Computed values

harmonic transition-state theory on rev-vdW-DF2 predicts that RhH(PF₃)₄* → Rh(PF₃)₄* + H* on Rh(111) precovered with 5.7 NH/nm² (lateral cell area: 1.57 nm²) (remark: this method missed its lab check on clean surfaces' barriers; any barrier to entering the layer is left out; may be too fast, as any rise to the separated fragments isn't counted) has a base-10 logarithm of the reaction probability per incident gas molecule at 300 °C, if not blocked by the layer of 0.0.
harmonic transition-state theory on rev-vdW-DF2 gives MoO₂Br₂* → MoOBr₂* + O* on Mo(110) precovered with 10.7 CO/nm² (lateral cell area: 1.12 nm²) (remark: this method missed its lab check on clean surfaces' barriers; the saddle has no imaginary mode on a rigid slab; any barrier to entering the layer is left out; may be too fast, as any rise to the separated fragments isn't counted; further bonds break past the saddle) a base-10 logarithm of the reaction probability per incident gas molecule at 300 °C, if not blocked by the layer of -0.2.
harmonic transition-state theory on RPBE//rev-vdW-DF2 predicts that the reaction Ti(CH3)Cl3* → TiCl3* + CH3* on Si-terminated C54-TiSi2(111) precovered with 8.8 CH3 per nm² (lateral cell area: 1.36 nm²) (remark: the surface itself rearranges; the layer rearranges into a higher form than its reference, and a lower one may exist; may include a further rebuilding of the surface; only an estimate, as no saddle converged; may be too fast, as any rise to the separated fragments isn't counted) has a base-10 logarithm of the reaction probability per incident gas molecule at 300 °C, if not blocked by the layer of -37.2.
harmonic transition-state theory on r2SCAN+rVV10//rev-vdW-DF2 gives the reaction RuCp2* → Ru(Cp)* + (Cp)* on Ru(0001) precovered with 3.8 CO per nm² (lateral cell area: 1.59 nm²) (remark: the same calculation in rev-vdW-DF2 missed its lab check on clean surfaces' barriers; any barrier to entering the layer is left out; the saddle is mainly another motion than the bond's breaking; may be too fast, as any rise to the separated fragments isn't counted) a base-10 logarithm of the reaction probability per incident gas molecule at 300 °C, if not blocked by the layer of -0.2.
harmonic transition-state theory on rev-vdW-DF2 gives AlH(CH₃)₂(ad) → Al(CH₃)₂(ad) + H(ad) on Al/Ir-terminated IrAl(110) precovered with PF₃ at 2.9 × 10¹⁴ cm⁻² (lateral cell area: 1.02 nm²) (remark: this method missed its lab check on clean surfaces' barriers; no saddle, as the path falls straight to the products) a base-10 logarithm of the reaction probability per incident gas molecule at 300 °C, if not blocked by the layer of 0.0.
harmonic transition-state theory on r2SCAN+rVV10//rev-vdW-DF2 gives the reaction Ir(C2H4)2(Cp)* → Ir(cyclo[CCHCHCHCH])(C2H4)2* + H* on Ir(211) precovered with 7.7 NH per nm² (lateral cell area: 1.82 nm²) (remark: the same calculation in rev-vdW-DF2 missed its lab check on clean surfaces' barriers; any barrier to entering the layer is left out; may be too fast, as any rise to the separated fragments isn't counted) a base-10 logarithm of the reaction probability per incident gas molecule at 300 °C, if not blocked by the layer of -0.1.
harmonic transition-state theory on r2SCAN+rVV10//rev-vdW-DF2 predicts that the elementary step SiCl₄(ads) → SiCl₃(ads) + Cl(ads) on PF₃-precovered (2.9 nm⁻²) δ-Ni₂Si(100) with Ni termination, indexed in the b < a < c setting (lateral cell area: 1.05 nm²) (remark: the same calculation in rev-vdW-DF2 missed its lab check on clean surfaces' barriers; the layer rearranges into a higher form than its reference, and a lower one may exist; any barrier to entering the layer is left out; the saddle is mainly another motion than the bond's breaking) has a base-10 logarithm of the reaction probability per incident gas molecule at 300 °C, if not blocked by the layer of -2.2.
harmonic transition-state theory on r2SCAN+rVV10//rev-vdW-DF2 predicts that the reaction Al(CH3)2Cl* → Al(CH3)Cl* + CH3* on Al/Sc-terminated Al3Sc(111) precovered with 10.3 Sc per nm² (1.16 nm² cell) (remark: the same calculation in rev-vdW-DF2 missed its lab check on clean surfaces' barriers; the barrier may be too high, as the path starts above the reactants' lowest state; may include the slab's own magnetism; may be too fast, as any rise to the separated fragments isn't counted) has a log10 of the reactive uptake coefficient per gas-surface collision at T = 300 °C of 0.0.
harmonic transition-state theory on RPBE//rev-vdW-DF2 predicts that the reaction Rh(acac)3* → Rh(CH3C(O)CC(CH3)O)(acac)2* + H* on Al/Rh-terminated RhAl(110) (acac: acetylacetonate) (remark: the barrier may be far too high, as the path may not begin at the reactant's lowest pose) has a log10 of the reactive uptake coefficient per gas-surface collision at T = 300 °C of -36.2.
harmonic transition-state theory on rev-vdW-DF2 gives the reaction SiO* → O* + Si* on Si-terminated Mo3Si(110) precovered with 17.7 Si per nm² (lateral cell area: 1.35 nm²) (remark: this method missed its lab check on clean surfaces' barriers; the barrier may be too high, as the path starts above the reactants' lowest state; the search may have missed a lower arrangement of the layer) a log10 of the reactive uptake coefficient per gas-surface collision at T = 300 °C of 0.0.
harmonic transition-state theory on RPBE//rev-vdW-DF2 gives the reaction AlH3(N(CH3)3)* → AlH2(N(CH3)3)* + H* on Al-terminated Al3Ta(110) precovered with 7.2 Cl per nm² (lateral cell area: 1.4 nm²) (remark: the layer has a lower arrangement that the search missed; the surface itself rearranges; may include a further rebuilding of the surface; may be too fast, as any rise to the separated fragments isn't counted) a base-10 logarithm of the reaction probability per incident gas molecule at 300 °C, if not blocked by the layer of -6.4.
harmonic transition-state theory on rev-vdW-DF2 predicts that the reaction Si2H6* → 2 SiH3* on Ni/Si-terminated NiSi(111) precovered with 1.9 Me-amd per nm² (1.54 nm² cell, Me-amd: N,N'-dimethylacetamidinate) (remark: this method missed its lab check on clean surfaces' barriers; the search may have missed a lower arrangement of the layer; the barrier may be far too high, as the top wasn't joined to the reactant; getting through the layer probably has a higher barrier; no saddle, as the path falls straight to the products) has a base-10 logarithm of the reaction probability per incident gas molecule at 300 °C, if not blocked by the layer of -4.2.